Calculated properties

According to PBEsol+D3(BJ), hexagonal CdTe (+3% (11-20) biaxial strain) has an E_strained − E_unstrained of 11.67 meV atom⁻¹ and an average in-plane stress (σ_xx + σ_yy)/2 (tensile > 0) of 1.932 GPa. According to r2SCAN+rVV10, Sn2As2Te5 (P-3m1, trigonal) (+2% (0001) biaxial strain, out-of-plane dimension fixed) has an E_strained − E_unstrained of 7.869 meV atom⁻¹ and an average in-plane stress (σ_xx + σ_yy)/2 (tensile > 0) of 2.026 GPa.